Computed values

With MACE-MPA-0 (machine-learned potential), we obtain for HfTiIr4Zn2 [I-4m2] an E_form of -0.65 eV atom⁻¹.
With GGA-PBEsol, we obtain for AgInSO [P2/m] (remark: doubtful: the cell's symmetry or starting geometry may have kept it from a lower structure) an E_form of -0.63 eV atom⁻¹.
With MACE-MPA-0 (machine-learned potential), we obtain for PdIn2 [Fddd] an E_form of -0.40 eV atom⁻¹.
With PET-MAD-S 1.6 (machine-learned potential), we obtain for Sc3ZnC [Cmcm] an E_form of -0.51 eV atom⁻¹.
Calculations on Ca2Zn2SiGe [P-6m2] with PET-OMAD-S (machine-learned potential) yield an E_form of -0.52 eV atom⁻¹.
Calculations on WMo2Se4Te2 [Cm] with PET-OMat-S+D3(BJ) (machine-learned potential) yield an E_form of -0.48 eV atom⁻¹.
Calculations on Li2AgAsS4 [I-42m] with PET-MAD-S 1.6 (machine-learned potential) yield an E_form of -0.71 eV atom⁻¹.
Calculations on Y2ScRh3 [Cmmm] with HSE (remark: doubtful: it includes the strain energy of another functional's geometry) yield an E_form of -1.08 eV atom⁻¹.